We ran r2SCAN on r2SCAN+rVV10 geometries on a surface Ru atom (bonded to 9 Ru, and to 2 Si of the adsorbate; 0.1 Å above the adsorbate-free surface's top heavy atom) beside reacted Si2H6 (split into H2Si2 (on Ru) and 4 × H (on Ru)) on bare Ru(0001) (coverage 0.99 per nm²) (remark: other products may be lower) and found that its Bader charge of Ru (ground state) is -0.46 e and its Bader charge of Ru (with the core hole, counting its charge) is -0.70 e.

When a gain peak (mostly the wag of CH2 bonded to C and Si) in the infrared difference spectrum (after less before, reacting groups only, field normal to the surface, 20 cm-1 line width) of the step O-H* + Si(nPr)Cl3 → O-Si(nPr)Cl2* + HCl on α-cristobalite SiO<sub>2</sub>(101) surface with 4.9 single silanol groups per nm² (cell covering 1.6 square nanometres) is calculated with r2SCAN+rVV10 (remark: not checked against measurements; the product may have lower forms), the infrared intensity gained (per cell, as that of one line of the same height) is 3.9 km/mol.

We ran HSE06 on the H<sub>i</sub>–O<sub>i</sub> pair in InGaZnO<sub>4</sub> [P2/m] (Ga and Zn ordered in rows, charge 0, spin 1/2, about C1 symmetry, nucleus: Ga with 4 O at 1.82 to 1.86 Å, 1.82 Å from the atom with the most spin) (remark: this charge is never the stable one; the isotropic part lacks core polarization) and found that its isotropic ⁶⁹Ga hyperfine coupling a is -72.7 MHz and its axial ⁶⁹Ga hyperfine coupling b (A∥ = a + 2b) is 2.77 MHz.

We ran transition-state theory on ωB97M-V//r2SCAN+rVV10 on the reaction O-[C3H9Si]* + HfCl4 → O-HfCl3* + [C3H9Si]Cl at a full inhibitor layer of (dimethylamino)trimethylsilane (bound by SiMe3(NMe2) + H* → SiC3H9* + C2H7N; 2.0 per nm²) on β-Si<sub>3</sub>N<sub>4</sub>(0001) slab carrying 6.0 OH and 6.0 NH surface groups per nm² (at a gas pressure of 10 Pa, in a 1.50 nm² simulation cell) (remark: not checked against measurements; the slab has a lower form; with estimated vibrations) and found that its log10 of the rate constant of the reaction from the adsorbed state in s⁻¹ (250 °C) is -3.7.

When MoCp(CO) adsorbed on Mo(110) is calculated with optB88-vdW//rev-vdW-DF2 (remark: the same calculation in rev-vdW-DF2 missed its lab check; close to its periodic image, so may depend on the cell's size), the formation energy (against Mo(s), CH4(g), H2O(g) and H2(g)) is 4.95 eV.

We ran PBEsol on HSE06 geometries on the Si<sub>N</sub> defect in AlN (charge +2, spin 3/2, about C3v symmetry, nucleus: Al with 4 N at 1.86 to 2.11 Å, 1 Si at 2.42 Å and 3 Al at 2.61 Å, 2.42 Å from the atom with the most spin) (remark: the isotropic part lacks core polarization) and found that its isotropic ²⁷Al hyperfine coupling a is -8.19 MHz and its axial ²⁷Al hyperfine coupling b (A∥ = a + 2b) is 2.81 MHz.

When the etch step (*Ge)(*Si)(*SiCl)SiCl → the surface without it + SiCl2(g) (SiCl2 leaving, with its neighbour's Cl; Ge in place of one of the site's Si neighbours) on Si(100) 2×1 with both atoms of every dimer bearing one Cl (simulation cell with a 1.18 nm² cross-section parallel to the surface) is calculated with RPBE//r2SCAN+rVV10 (remark: r2SCAN+rVV10 missed its lab check on barriers; for the first to leave a perfect terrace), the activation barrier is 4.19 eV, the reverse barrier (from the adsorbed products) is -0.01 eV and the overall barrier (largest rise from any state to a later one, desorption included) is 4.21 eV.

When the gas-phase dissociative electron attachment e⁻ + Al(dmae) → Al⁻ + dmae (dmae: 2-dimethylaminoethoxo) is calculated with r2SCAN-D4//ωB97X-D3(BJ) (remark: not checked against measurements), the thermochemical threshold energy at 0 K is 4.32 eV.

We ran HSE06 on r2SCAN+rVV10 geometries on the (010) 180° DW in polar Pca21-phase HfO<sub>2</sub> (with the tetragonal pattern reversed and the polar layers shifted by half a cell, at -3% biaxial strain across the polar axis) (remark: not checked against measurements) and found that its calculated band gap (of a single domain, on the supercell's k-mesh) is 6.0 eV, its calculated band gap (with the walls, on the supercell's k-mesh) is 5.4 eV, its valence band edge relative to a single domain's is 0.57 eV and its conduction band edge relative to a single domain's is -0.13 eV.

We ran rev-vdW-DF2//r2SCAN+rVV10 on the reaction In(acac)2* + F* + Sn(acac)2(g) → In(acac)3* + SnF(acac)(g) at a top In atom (originally bonded to 6 F) on InF<sub>3</sub> (01-12) surface (simulation cell with a 1.17 nm² cross-section parallel to the surface) (remark: not checked against measurements; a state may be metastable; crowded by its periodic images) and found that its reaction energy of the ligand's uptake is 0.78 eV.

When an O atom (bonded to 3 In and 1 Zn; 3.61 Å from the defect) at an O vacancy (charge 0; the missing O was bonded to 1 In and 3 Zn; nearest metals In at 1.2 Å, Zn at 2.0 Å, Zn at 2.4 Å, Zn at 2.8 Å and Zn at 3.3 Å) in amorphous In-Ga-Zn oxide (In:Ga:Zn = 3:1:1) is calculated with LAK on r2SCAN geometries (remark: such values missed their lab check; a learned potential made the glass), the quadrupole coupling C_Q of ¹⁷O is 2.49 MHz.

We ran r2SCAN+rVV10 on pseudomorphic Ir/V(100) and found that its biaxial misfit strain (positive if stretched) (against its own fcc (100)) is 9.7 % and its biaxial misfit strain (positive if stretched) (against bcc (100) at the same volume per atom) is -2.2 %.

When an O atom (bonded to 2 In and 2 Zn; 3.19 Å from the defect) at an O vacancy holding one H (charge +1; as H on metal; the missing O was bonded to 3 In; nearest metals In at 2.0 Å, In at 2.3 Å, In at 2.5 Å, Zn at 3.6 Å and In at 3.7 Å) in a-InGaZnO (In:Ga:Zn = 3:1:2) is calculated with HSE06 on r2SCAN geometries (remark: such values missed their lab check; a learned potential made the glass), the quadrupole coupling C_Q of ¹⁷O is 3.00 MHz.

When cleavage of the Si–O bond in Si(CH<sub>3</sub>)<sub>2</sub>(OH)-OH, a molecular model of low-k organosilicate glass, by aqueous HF + H<sub>3</sub>O⁺ (3 extra explicit H2O, [preassociated etchant] = 1 M, direct route, no adduct) is calculated with LC-ωPBE-D3(BJ)/SMD//B3LYP-D4 (remark: this method missed its lab check; the change with temperature is unreliable), the log10 of the Eyring rate per bond in s⁻¹ (80 °C, 1 mol/L of preassociated etchant) is 2.1.

When CH<sub>2</sub>C(CH<sub>2</sub>)N* → CH<sub>2</sub>CN* + CH<sub>2</sub>* on Cu(111) is calculated with rev-vdW-DF2 (remark: this method missed its lab check), the activation barrier from the adsorbed reactant is 1.27 eV.

When the reaction O-H* + AlMe2Cl → O-AlMeCl* + CH4 (first ligand exchange) on hydroxylated m-ZrO<sub>2</sub>(001), OH_br density = 7.5 nm⁻² (br = bridging) (cell cross-section 1.07 nm² parallel to the surface) is calculated with r2SCAN+rVV10, the length of the new Al-O bond in the product is 1.78 Å.